{"compound": "HfTiC2", "space_group": "R-3m", "method": "r²SCAN", "ρ(300 K) for 8 nm × 8 nm wire from r2SCAN [uOhm cm]": 45.3}
{"compound": "alpha-molybdenum disilicide", "space_group": "I4/mmm", "method": "r²SCAN", "ρ(300 K) for 8 nm × 8 nm wire from r2SCAN [uOhm cm]": 26.6}
{"compound": "ordered Mg0.5Cd0.5", "space_group": "Pmma", "method": "r²SCAN", "ρ(300 K) for 8 nm × 8 nm wire from r2SCAN [uOhm cm]": 14.7}
{"compound": "BaCu2Al3", "space_group": "P6/mmm", "method": "r²SCAN", "ρ(300 K) for 8 nm × 8 nm wire from r2SCAN [uOhm cm]": 22.4}